Simulation summary

Crystal, Space group, Case, Functional, Remark, Result
(11-20) AsCdGaS surface, R3m, 4.0 Å thick, HSE, -, calculated band gap 3.00 eV
(010) AsBiRu surface, P2_1/c, 12.9 Å thick, r²SCAN, -, calculated band gap 0.00 eV
(10-10) Cu2MgPtSc4 surface, R-3m, 6.7 Å thick, HSE, -, calculated band gap 0.00 eV
Ge4SeTe3, Pm, "Sb replacing Se (SbSe), site fraction 1/4", r²SCAN, -, lattice constant a 4.408 Å; lattice constant b 8.196 Å; lattice constant c 6.033 Å; mean distance from the doped site to its 3 nearest neighbours 2.754 Å; change in volume per atom 0.367 %
(001) SeTe2Y3 surface, I4/mmm, 9.1 Å thick, GGA-PBEsol, -, surface energy 0.28 J/m2
Ca3PtZn3, P-1, -, r²SCAN, -, lattice constant a 4.234 Å; lattice constant b 5.776 Å; lattice constant c 14.64 Å
CSY2, P6_3/mmc, "Si replacing C (SiC), site fraction 1/8", LDA, doubtful: it includes the strain energy of another functional's geometry, substitution energy 0.82 eV
(110) CoMn2Sn surface, F-43m, 8.4 Å thick, HSE, -, work function 4.36 eV
MgSe2TeZn2, Cm, -, HSE, -, median energy of the optical transitions 6.259 eV
(010) Co2MoSi3Ti3 surface, Amm2, 5.4 Å thick, r²SCAN, -, surface energy 2.60 J/m2
(110) BaBiHgRb surface, F-43m, 5.9 Å thick, GGA-PBEsol, -, surface energy 0.26 J/m2
As3RbZn4, P4/mmm, "neutral F interstitial (F_i), relative to the pure elements, supercell of 32 atoms", r²SCAN+rVV10, doubtful: it includes the strain energy of another functional's geometry, formation energy -2.70 eV
InGa2AlAs4, I-42m, "Ge substituting for Ga, 1 in 10", LDA+SOC, doubtful: it includes the strain energy of another functional's geometry, substitution energy 1.29 eV
LaIrAl, P-62m, -, GGA-PBEsol, -, elastic constant C33 179.1 GPa; elastic constant C44 48.43 GPa; Poisson's ratio (Hill average) 0.355; longitudinal speed of sound in a polycrystal 4.043 km/s; transverse speed of sound in a polycrystal 1.919 km/s; elastic Debye temperature 235.6 K
(110) Mo2NbTa3 surface, P4/mmm, 6.8 Å thick, r²SCAN, -, surface energy 2.76 J/m2
AlAs2In2Sb, Cm, "Te replacing As (TeAs) (next to 1 Al and 3 In), site fraction 1/12", r²SCAN, -, lattice constant a 14.44 Å; lattice constant b 4.334 Å; lattice constant c 6.155 Å; mean distance from the doped site to its 4 nearest neighbours 2.858 Å; change in volume per atom 2.440 %
AuCu4La2Si3, C222, "In replacing Si (InSi) (4-fold site), site fraction 1/9", GGA-PBEsol, -, lattice constant a 5.926 Å; lattice constant b 5.926 Å; lattice constant c 9.951 Å; mean distance from the doped site to its 4 nearest neighbours 2.689 Å; change in volume per atom 1.722 %
ZrNi2Ge3, I4/mmm, "Bi substituting for Ge (5-fold site), 1 in 12", LDA, doubtful: it includes the strain energy of another functional's geometry, substitution energy 1.98 eV
CaGa2Pt2, I4/mmm, -, MS-B86bl, -, density of states within about 0.2 eV of the Fermi level 0.422 states/eV per atom
(001) bismuth niobate surface, I4_1/a, 8.4 Å thick, GGA-PBEsol, -, electron affinity 4.30 eV
CdPb3S5Sn, Cm, "neutral Pb vacancy (VPb) (site 2 of 3), periodic cell with 30 atoms", HSE, -, calculated widest gap near the Fermi level 1.160 eV; calculated gap between filled and empty levels 1.160 eV
CaPdY2, P4/mmm, -, r²SCAN+rVV10, -, density of states within about 0.4 eV of the Fermi level 0.956 states/eV per atom
(110) CoMn2Zn surface, F-43m, 4.0 Å thick, r²SCAN, doubtful, density of states within about 0.2 eV of the Fermi level 0.711 states/eV per atom; spin polarisation near the Fermi level -41.00 %
aluminum thiophosphate, C2/m, "neutral P interstitial (P_i), periodic cell with 48 atoms", BLYP+D3, doubtful, calculated widest gap near the Fermi level 0.821 eV
(110) MgSc2Zn surface, P4mm, 8.9 Å thick, HSE, doubtful: it includes the strain energy of another functional's geometry, surface energy 1.06 J/m2
LaNbSi3, P6_3/mmc, "Sr replacing La (SrLa), site fraction 1/6", HSE, -, substitution energy 1.52 eV
Ac2Br2Si, -, "neutral Si-on-Br antisite defect (SiBr) in a sheet, relative to the pure elements, supercell of 35 atoms", r²SCAN+D4, doubtful: it includes the strain energy of another functional's geometry, formation energy 4.28 eV
In2Pt3, P6_3/mmc, -, BEEF-vdW, doubtful, density of states within about 0.4 eV of the Fermi level 0.223 states/eV per atom
AlSiCN, P3m1, -, HSEsol, -, calculated band gap 4.32 eV
Ni3Si4Ti, Pmc2_1, "neutral Ni vacancy (VNi) (12-fold site), periodic cell with 32 atoms", r²SCAN, -, mean outward shift of the defect site's first shell of neighbours -0.044 Å; largest shift of a host atom 0.156 Å
(11-20) Ag2AuGaLa4 surface, R-3m, 7.9 Å thick, r²SCAN, -, calculated band gap 0.00 eV
MoW, Fd-3m, -, HSE, doubtful, density of states within about 0.2 eV of the Fermi level 0.344 states/eV per atom; mean Fermi velocity 6.509 10⁵ m/s